near-interface Ga dangling bond (three N neighbours) with an extra Cl, SiO$_{2}$ on polar-face GaN, 0.6 Å inside GaN from interface 1, SiO$_{2}$/GaN on the (0001) Ga face; hybrid DFT (HSE06) (remark: one site in one model; the passivant also bonds to other atoms; this method missed its lab check); a$_{iso}$ (14N, atom with the most spin, q = +1): 33.7 MHz
O-site N with added H close to the a-SiO$_{2}$/a-InGaZnO$_{4}$ interface, at a depth of 6.5 Å in amorphous InGaZnO$_{4}$ from interface 1; hybrid DFT (HSE06) (remark: one site in one model; this method missed its lab check); a$_{iso}$ (14N, atom with the most spin, q = +1): 33.8 MHz
N_O point defect close to the interface of amorphous Al$_{2}$O$_{3}$ on amorphous InGa$_{3}$Zn$_{2}$O$_{8}$, within a-Al$_{2}$O$_{3}$, 0.7 Å beyond interface 1, first shell of 3 Al; hybrid DFT (HSE06) (remark: one site in one model; this method missed its lab check); a$_{iso}$ (14N, atom with the most spin, q = +2): 32.0 MHz
V_Al near the interfaces of Si$_{3}$N$_{4}$ on polar-terminated Al$_{0.25}$Ga$_{0.75}$N, 5.8 Å from interface 1 toward the Al$_{0.25}$Ga$_{0.75}$N bulk, metal-polar (0001) Al$_{0.25}$Ga$_{0.75}$N/Si$_{3}$N$_{4}$ boundary, bonds to 4 N; hybrid DFT (HSE06) (remark: one site in one model; this method missed its lab check); a$_{iso}$ (14N, atom with the most spin, q = -1): 16.5 MHz
O vacancy with 2 N in place of 2 O beside it near the interface of amorphous HfO2 on monolayer MoS2, at a depth of 1.1 Å in amorphous HfO$_{2}$ from interface 1; HSE06+D3(BJ) (remark: one site in one model; this method missed its lab check); a$_{iso}$ (14N, atom with the most spin, q = +1): 17.7 MHz
interfacial N dangling bond backed by three Al, with F added, in Al$_{2}$O$_{3}$/Al$_{0.25}$Ga$_{0.75}$N(0001), 1.3 Å inside Al$_{0.25}$Ga$_{0.75}$N from interface 2, Al$_{2}$O$_{3}$/Al$_{0.25}$Ga$_{0.75}$N on the (000$\bar{1}$) N face; hybrid DFT (HSE06) (remark: one site in one model; the passivant doesn't stay bonded at the defect; the defect moves or rebonds away from this site; this method missed its lab check); a$_{iso}$ (14N, atom with the most spin, q = -1): 25.8 MHz
N interstitial near the amorphous HfO$_{2}$/amorphous InGaZn$_{4}$O$_{7}$ interface, 0.6 Å into the amorphous HfO2 from interface 2, bonded to 3 O at charge +5, bonded to 1 Hf + 1 In + 1 O + 1 Zn at charge -1; hybrid DFT (HSE06) (remark: one site in one model; its depth differs with its charge; this method missed its lab check); a$_{iso}$ (14N, atom with the most spin, q = +2): 39.9 MHz
O-site N with added H close to the a-HfO$_{2}$/a-In$_{3}$GaZn$_{2}$O$_{8}$ interface, at a depth of 0.5 Å in amorphous In$_{3}$GaZn$_{2}$O$_{8}$ from interface 1; hybrid DFT (HSE06) (remark: one site in one model; the passivant doesn't stay bonded at the defect; this method missed its lab check); a$_{iso}$ (14N, atom with the most spin, q = +1): 26.9 MHz
Ga vacancy-2H complex in the near-interface region of Al$_{2}$O$_{3}$ on GaN(0001), 0.8 Å inside GaN from interface 1, Al$_{2}$O$_{3}$/GaN on the (0001) Ga face; hybrid DFT (HSE06) (remark: one site in one model; this method missed its lab check); a$_{iso}$ (14N, atom with the most spin, q = +2): 23.8 MHz